Simulation summary

Q: What does PBEsol on HSE06 geometries give for a F–S defect pair (F_O–S_O) in baddeleyite-type HfO2 (charge 0, spin 1/2, on the O site with 3 Hf at a mean 2.08 Å and the O site with 3 Hf at a mean 2.08 Å, about C1 symmetry, nucleus: F with 3 Hf at 2.14 to 2.30 Å, part of the defect, 2.3 Å from the atom with the most spin) (remark: this charge is never the stable one; in a test radical the isotropic part was over 25% off the all-electron value)?
A: The a_iso(¹⁹F) is 59.2 MHz and the ¹⁹F axial hyperfine parameter (A∥ − a_iso)/2 is 11.2 MHz.